Simulation summary

1. CsCd4P3 [P4/mmm]: r2SCAN meta-GGA E_form -0.30 eV/atom
2. K3Au3Sb2 [R-3m]: r²SCAN+rVV10 theoretical density 6.71 g/cm3, energy relative to the most stable decomposition products -31 meV per atom, cohesive energy 2.98 eV/atom
3. Hg4TaCl6 [C2/m]: r²SCAN+rVV10 net magnetic moment μ 0.00 μ_B/atom
4. Rb2Au2Cl5 [P-1]: rev-vdW-DF2 volume 33.8 A^3/atom
5. ThTiO4 [I4_1/a]: HSE06 hybrid DFT calculated band gap 5.44 eV
6. LiCdSb [F-43m]: r2SCAN meta-GGA static ε_r 19.8
7. AgBiCdSe3 [P3m1]: r2SCAN meta-GGA volume 24.5 A^3/atom
8. Pb2PaO4Cl [P4/mmm]: r2SCAN meta-GGA E_form -2.51 eV/atom